Computed values

HSE06 on r²SCAN geometries run on amorphous InGaZnO4 of low density (5.53 g/cm³), O atom (bonded to 1 In and 2 Ga at 1.82 to 2.20 Å), defect-free, quenched sample 1 (remark: such values missed their lab check; a learned potential made the glass) finished: oxygen-17 quadrupolar coupling C_Q = 6.54 MHz